{"formula": "clean NiSi(010) slab (Miller indices referred to the Pnma cell with b shortest)", "case": "C atom (bonded to 3 H and B, and to Ni of the surface) of intact adsorbed BMe3, coverage 0.89 per nm²", "xc": "r2SCAN ΔSCF on r2SCAN+rVV10 geometries", "remark": "not checked against measurements; the thin slab distorts; the surface is metastable, as it has a lower form", "core-level C 1s binding-energy shift (relative to C bonded to 3 H and B in gaseous BMe3, after adding the adsorbate-free surface's work function) [eV]": -1.10, "initial-state part of the C 1s shift (relative to C bonded to 3 H and B in gaseous BMe3, after adding the adsorbate-free surface's work function) [eV]": 1.68, "final-state (screening) part of the C 1s shift (relative to C bonded to 3 H and B in gaseous BMe3, after adding the adsorbate-free surface's work function) [eV]": -2.78}
{"formula": "the reaction Mo(CH2CHCHCH2)2(CH2CHCHCH)* → Mo(CH2CHCHCH2)2* + CH2CHCHCH* on Mo(110)", "xc": "harmonic transition-state theory on r2SCAN+rVV10//rev-vdW-DF2", "remark": "the same calculation in rev-vdW-DF2 missed its lab check on barriers", "log10 of the forward rate constant in s⁻¹ (200 °C)": -8.0, "log10 of the forward rate constant in s⁻¹ (300 °C)": -4.3, "log10 of the forward rate constant in s⁻¹ (400 °C)": -1.6, "log10 of the backward rate constant in s⁻¹ (300 °C, per site at unit coverages)": -4.0}
{"formula": "CH3OH(ads) → CH3O(ads) + H(ads) on Ir(111) at a CH2CHCH2 precoverage of 2.9 nm⁻²", "case": "1.03 nm² cell", "xc": "rev-vdW-DF2", "remark": "this method missed its lab check on clean surfaces' barriers; it binds differently on the clean surface", "energy of the transition state less that on the clean surface, both relative to the gas [eV]": 0.04}
{"formula": "bare amorphous Al2O3", "case": "F atom (in F5W; bonded to W, and to Al of the surface; F-W 2.12 Å, F-surface Al 1.78 Å) of reacted WF6 (split into F5W (on Al and O) and F (on Al)), coverage 0.90 per nm²", "xc": "HSE06 ΔSCF on r2SCAN+rVV10 geometries", "remark": "not checked against measurements; one small patch, and a learned potential made the glass; other products may be lower; less sure, as electrons probably drifted into a level that the hole pulls down", "core-level F 1s binding-energy shift (relative to F bonded to W in gaseous WF6) [eV]": -0.75}
{"formula": "hexagonal germanium(IV) oxide", "case": "Al-for-Ge substitution (AlGe), charge +1, spin 1, about C2 symmetry, nucleus: Ge with 4 O at 1.71 to 1.86 Å, 1.86 Å from the atom with the most spin, mean of 2 alike", "xc": "r2SCAN on HSE06 geometries", "quadrupole coupling eQVzz/h of ⁷³Ge [MHz]": -49.8, "net spin on the atom (in its Voronoi cell) [electrons]": -0.013}
{"formula": "amorphous Al2O3 film on amorphous InGa3Zn2O8", "case": "O atom (bonded to 1 H at 1.00 Å, 1 Ga at 1.84 Å and 1 Zn at 2.02 Å; bonded to the added H; 0.7 Å into the amorphous InGa3Zn2O8 from the interface) at N on O's site with added H (charge +4; spin moment 2 μB; 0.4 Å into the amorphous InGa3Zn2O8 from the interface) in a stack", "xc": "HSE06 ΔSCF", "remark": "atoms' shifts narrowly missed their lab check; one small model of the interface; the mean of any spin-split line; includes a wider rearrangement of the stack; an unsure alignment", "core-level O 1s binding-energy shift (relative to the same atom without the defect) [eV]": 2.03}
{"formula": "Ga7AlAs8", "sg": "#216", "case": "Ru interstitial (Ru_i), an ordered alloy", "xc": "r2SCAN with HSE06 band edges", "remark": "a lower state may be missing; such peaks were too low in GaN", "emission peak if radiative (electron capture at charge +1) [eV]": 0.74}
{"formula": "Ru(tmm)(CO)3 adsorbed on Ru(0001) precovered with 7.5 CO per nm²", "case": "1.59 nm² cell, tmm: trimethylenemethane", "xc": "r2SCAN+rVV10//rev-vdW-DF2", "remark": "the same calculation in rev-vdW-DF2 missed its lab check on clean surfaces; an adsorbed state may be short-lived", "change in adsorption energy from the clean surface (positive if weaker) [eV]": 0.79}